DFT results

compound & space group & system & theory & remark & net spin magnetization summed over all B sites [electrons] & net spin magnetization summed over all H sites [electrons] & net spin magnetization summed over all N sites [electrons] & net spin magnetization summed over all Si sites [electrons] \\
\hline
h-BN & P6$_3$/mmc, #194 & H$_{\mathrm{i}}$–Si$_{\mathrm{B}}$, experimental lattice parameters, q = +1, S = 1/2, approximately Cs symmetry & PBEsol on HSE06 geometries & this charge is never the stable one & 0.11 & 0.02 & 0.32 & 0.54 \\